{"compound": "free-standing (100) slab of polar orthorhombic (Pca21) Hf0.5Zr0.5O2 with 6 cation layers", "system": "polar axis c, Hf and Zr in alternate planes, 1×2 cell, bare, doped with 1 Ta for Hf and 1 N for O per 51 Å² cell, dopants in the outermost cation layer at the face with the lower vacuum level before doping", "method": "PBEsol on r2SCAN+rVV10 geometries", "remark": "not checked against measurements; the doped film is only metastable", "E_sol (monoclinic TaON consumed, monoclinic HfO2 released) [eV per Ta]": -0.107, "change in the vacuum-level step ΔE_vac due to doping (high-E_vac minus low-E_vac surface, labeled before doping) [eV]": 0.23}